We ran DFT-r2SCAN on SrB6 (Pm-3m) (-2.25% uniaxial deformation along [110], cell otherwise fixed) and found that its energy difference ΔE with respect to the unstrained lattice is 5.321 meV atom⁻¹ and its σ (uniaxial, tension positive) is -7.180 GPa.
When Ca2CdPBi (Cmc21) (uniaxially strained by -0.75% along [100]) is calculated with SevenNet-l3i5 (machine-learned potential) (remark: doubtful: it relaxed to a cell whose proportions differ from the given one's by over 8%), the energy difference ΔE with respect to the unstrained lattice is 0.206 meV atom⁻¹ and the σ (uniaxial, tension positive) is -0.321 GPa.
When Pb2Hf7O16 (R-3) (+5.4% shear strain between [1-100] and [0001]) is calculated with PET-MAD-S 1.6 (machine-learned potential), the energy difference ΔE with respect to the unstrained lattice is 10.64 meV atom⁻¹ and the shearing stress (τ) is 4.991 GPa.
When ordered CoGa0.8Al0.2 (P4/mmm) (uniaxially strained by -1.5% along [110]) is calculated with DFT-HSE06, the energy difference ΔE with respect to the unstrained lattice is 2.400 meV atom⁻¹ and the σ (uniaxial, tension positive) is -4.451 GPa.
When ordered TiIn0.8Ga0.2 (P4/mmm) (+3% uniaxial deformation along [110], cell otherwise fixed) is calculated with DFT-r2SCAN (remark: doubtful), the energy difference ΔE with respect to the unstrained lattice is 7.902 meV atom⁻¹.
When TaNb3As2P2 (Cm) (+2.25% equibiaxial strain in (001), other strain components zero) is calculated with PET-OMat-S+D3(BJ) (machine-learned potential), the energy difference ΔE with respect to the unstrained lattice is 21.04 meV atom⁻¹ and the average in-plane normal stress (+ tensile, − compressive) is 8.633 GPa.
When MgCdGe (F-43m) (+2.25% uniaxial deformation along [111], cell otherwise fixed) is calculated with DFT-PBEsol, the energy difference ΔE with respect to the unstrained lattice is 2.210 meV atom⁻¹ and the σ (uniaxial, tension positive) is 1.456 GPa.
When ZrPt7 (Fm-3m) (+1.5% uniaxial strain along [111]) is calculated with MACE-MPA-0 (machine-learned potential), the energy difference ΔE with respect to the unstrained lattice is 2.624 meV atom⁻¹ and the σ (uniaxial, tension positive) is 3.447 GPa.